DFT results

α-Al₂O₃, sodium at an interstitial site | DD-RSH-CAM | distance from the Na atom to its nearest neighbour, O (charge +1) 2.02 Å | distance from the Na atom to its nearest neighbour, O (charge 0) 2.08 Å
Al₃Ni₂ [P-3m1, No. 164], randomly distributed Ni vacancies, 15% of Ni sites, equivalent to 6.0 per 100 total lattice sites | PBEsol | density 4.50 g/cm³ | volume change from the perfect crystal with as many sites (uncertain by 0.5 points or more) -1.0 %
an isolated pair of neutral Mo and Pt atoms, lowest electronic state found, head-on collision, by centre-of-mass energy | scalar-relativistic r2SCAN (remark: not checked against measurements) | distance of closest approach (at 300 eV) 0.959 Å | distance of closest approach (at 1000 eV) 0.728 Å | distance of closest approach (at 3000 eV) 0.533 Å
amorphous InGaZnO4 (cooled at 3 K/ps), O atom (bonded to 1 In, 1 Ga and 2 Zn; 2.93 Å from the defect) at interstitial H (charge +1; as a hydroxyl; nearest metals Zn at 2.4 Å, Zn at 2.5 Å, In at 2.6 Å, In at 2.8 Å and Ga at 3.3 Å) | r2SCAN (remark: such values missed their lab check; a learned potential made the glass) | quadrupole coupling C_Q of ¹⁷O -1.52 MHz | field-gradient asymmetry η 0.30
(Ca, Nb)-codoped w-GaN with Ca on 33.3% and Nb on 16.7% of cation sites, unstressed single-domain crystal, disorder represented by a single Ga₂₄Ca₁₆Nb₈N₄₈ quasirandom cell | HSE06 (remark: not checked against measurements) | piezoelectric constant e31 -0.28 C/m² | piezoelectric constant e15 -0.16 C/m² | piezoelectric constant e31,f of a clamped film -0.36 C/m²
Si0.5Ge0.5(100)-(2×1), with one H on each dimer atom, etch step (*Si)2GeF2 + HF(g) → (*Si)GeF3 + *SiH (HF breaking the Ge-Si back bond; once the site has reacted with 1 HF), at a site where one Ge atom starts bonded to F at 1.74, F at 1.76, Si at 2.39, Si at 2.39 Å, 1.22 nm² cell | HSE06-D3(BJ)//r2SCAN+rVV10 (remark: not checked against measurements; one random arrangement of the alloy) | adsorption energy before reaction (negative if bound) -0.39 eV | reaction energy (from the separated reactants to the product) -0.12 eV
OH-terminated amorphous SiO₂ (4.1 OH nm⁻²), bis(ethylbenzene)molybdenum adsorbed, 1.45 nm² supercell | transition-state theory on ωB97M-V//r2SCAN+rVV10 (remark: not checked against measurements; one patch of a glass that a learned potential made; the slab has a lower form) | Arrhenius activation energy of molecular desorption (250 °C) 1.21 eV | log10 of the rate constant of molecular desorption in s⁻¹ (150 °C) 4.0 | log10 of the rate constant of molecular desorption in s⁻¹ (250 °C) 6.8 | log10 of the rate constant of molecular desorption in s⁻¹ (350 °C) 8.6 | log10 of the rate constant of molecular desorption in s⁻¹ (450 °C) 10.0
TiN(111) with a full O layer on the sites of the next N layer and one third of the O terminated by H, versus amorphous SiO₂ (4.1 OH/nm²), initial uptake of HfCl4 after the inhibitor trimethoxy(propyl)silane (100 Pa; a layer with a one-molecule gap in each cell wherever it stays), partial pressure of the precursor: 10 Pa | transition-state theory on r2SCAN+rVV10 (no better than guessing on published processes) (remark: this method missed its lab check on sticking probabilities; first steps on ideal surfaces, not a film's selectivity; one patch of a glass that a learned potential made; the slab has a lower form; this approach missed its lab check on selectivity) | log10 of the uptake rate on oxidised TiN over that on SiO2 (150 °C) 0.0 | log10 of the uptake rate on oxidised TiN over that on SiO2 (250 °C) 0.0 | log10 of the uptake rate on oxidised TiN over that on SiO2 (350 °C) 0.0
one Zn adatom on free-standing monolayer 1H-MoS₂ with one Mo replaced by Nb, in its adsorbed configuration | r2SCAN+rVV10 | Bader charge of Zn 0.61 e | Hirshfeld moment of Zn 0.65 μB | net spin moment 1 μB | shortest Zn-S distance 2.44 Å | shortest Zn-Nb distance 3.11 Å
La-substituted wurtzite AlN (8.33% cation-site substitution), (0001) film with ε_xx = ε_yy = -1% in the film plane, one Al₄₄La₄N₄₈ SQS supercell, all dipoles reversed together via the layered hexagonal structure | HSE06 on r2SCAN+rVV10 geometries (remark: not checked against measurements) | switching barrier 498.7 meV per formula unit
bixbyite In₂O₃ [Ia-3, No. 206], vacancy–hydrogen complex (Va(O)–Hᵢ), q = +1, point group C1 | r2SCAN (remark: the H fills the vacancy) | bond length H-In (the shortest at the defect) 2.054 Å | net spin moment 0 μB
diamond cubic Si [Fd-3m, No. 227], carbon–nitrogen complex (C(Si)–N(Si)), charge 0, spin 1/2, about C3v symmetry, nucleus: Si with 4 Si at 2.35 to 2.36 Å, 5.54 Å from the atom with the most spin, mean of 3 alike | PBEsol on HSE06 geometries (remark: sensitive to the k-mesh) | net spin on the atom (in its Voronoi cell) 0.009 electrons
L12 Pd₃Ti [Pm-3m, No. 221], crystal structure from r2SCAN | PBEsol | product ρλ of resistivity and mean free path (constant mean free path) 32.7 ×10⁻¹⁶ Ω m²
YCuIn [P-62m], r2SCAN structure | r2SCAN | mean Fermi velocity 5.70 ×10⁵ m/s
gas-phase dissociation AlMe2F⁻ → AlMe2⁻ + F | ωB97M-V//ωB97X-D3(BJ) (remark: not checked against measurements; the ion is at best metastable) | dissociation energy at 0 K 6.01 eV
As DB (backed by 2 Ga) near the Al₂O₃/GaAs(001) interface (As-terminated GaAs), 0.7 Å into the GaAs from interface 1, the upper As-terminated (001) face of GaAs against Al2O3, total charge 0, reaction: among the atoms of As• + HF, a step that breaks As-As, O-Al and F-H and forms As-H, As-As and Al-F | LC-ωPBE + transition-state theory with a kT/h prefactor (remark: one path at one site in one model; a more direct path may be much lower; an end point may not be fully relaxed; may include a change elsewhere in the stack; not checked against measurements) | log10 of the zero-point-corrected forward rate per second (at 125 °C) 4.8 | log10 of the zero-point-corrected forward rate per second (at 400 °C) 8.4
ferroelectric orthorhombic HfO₂, gold at the hafnium position | r2SCAN | distance from the Au atom to its nearest neighbour, O (charge -3) 2.07 Å | displacement of the Au atom from the lattice site (charge -3) 1.04 Å
lone Mo atom adsorbed on Rh(111) with both in-plane lattice constants expanded by 3% | transition-state theory on r2SCAN+rVV10 with PBEsol's prefactor (remark: not checked against measurements; the slab's magnetism may be an artefact) | rate per path of hopping in the easiest direction (25 °C) 36000 s⁻¹ | rate per path of hopping in the easiest direction (100 °C) 1.5e+06 s⁻¹ | rate per path of hopping in the easiest direction (250 °C) 9.9e+07 s⁻¹ | rate per path of hopping in the easiest direction (400 °C) 1e+09 s⁻¹
CH₃ adsorbed on IrAl(110) exposing both Al and Ir atoms | detailed balance with unit sticking on RPBE//rev-vdW-DF2 (remark: the same calculation in rev-vdW-DF2 missed its lab check on binding energies) | log10 of the desorption rate constant in s⁻¹ (200 °C) 0.1 | log10 of the desorption rate constant in s⁻¹ (300 °C) 2.8 | log10 of the desorption rate constant in s⁻¹ (400 °C) 4.6
N2 adsorbed on bare Ti(0001), coverage 0.84 per nm², intact | r2SCAN+rVV10 (remark: the slab's magnetism is unchecked; the slab's magnetism is probably much exaggerated; some Bader basins are ill defined) | net Bader charge on the adsorbate -2.00 e
Cu₂O(100) with a bridging OH density of 5.6 nm⁻², as a model of the native oxide on Cu, reaction O-[C4H12NSi]* + MoCl5 → O-MoCl4* + [C4H12NSi]Cl at a full inhibitor layer of bis(dimethylamino)dimethylsilane (bound by SiMe2(NMe2)2 + H* → SiC4H12N* + C2H7N; 1.4 per nm²), supercell area 1.43 nm², p_gas = 10 Pa | transition-state theory on optB88-vdW//r2SCAN+rVV10 (remark: not checked against measurements; with estimated vibrations) | log10 of the rate constant of the reaction from the adsorbed state in s⁻¹ (400 °C) -1.8
Mg at the Cu(111)/β-Si₃N₄(0001) coincidence interface, area per solute 0.50 nm², supercell with 9:1 surface cells, rotation angle 0°, in-plane strains in Si₃N₄ of -0.3% and -0.3% | r2SCAN (remark: this method missed its lab check; an idealized interface, with no sites tried inside the Si3N4; the conductor would break within itself first; the fracture surfaces are metastable) | Rice-Wang change in the work of separation per solute atom (negative if embrittling) (solute on the Cu fracture surface) -0.06 eV | change in the work of separation per area (solute on the Cu fracture surface) -0.02 J/m²
step in which adsorbed H₂O and adsorbed F react to give adsorbed HF and adsorbed OH on Co(0001) | harmonic transition-state theory on optB88-vdW//rev-vdW-DF2 (remark: the same calculation in rev-vdW-DF2 missed its lab check on barriers) | log10 of the forward rate constant in s⁻¹ (200 °C, per site at unit coverages) 10.5 | log10 of the forward rate constant in s⁻¹ (300 °C, per site at unit coverages) 10.7 | log10 of the forward rate constant in s⁻¹ (400 °C, per site at unit coverages) 10.8 | log10 of the backward rate constant in s⁻¹ (300 °C, per site at unit coverages) 11.7
polar orthorhombic (Pca21) Hf0.5Zr0.5O2 with Si on 3.12% of the cation sites, stress-free, one quasi-random Zr16Hf15SiO64 cell, single domain, axis 1 the long one and 3 along the polarization as counted from fluorite | r2SCAN+rVV10 (remark: not checked against measurements) | piezoelectric constant e33 -1.31 C/m² | piezoelectric constant e31 -1.54 C/m² | piezoelectric constant e32 -1.60 C/m² | piezoelectric constant e15 -0.18 C/m² | piezoelectric constant e24 0.73 C/m²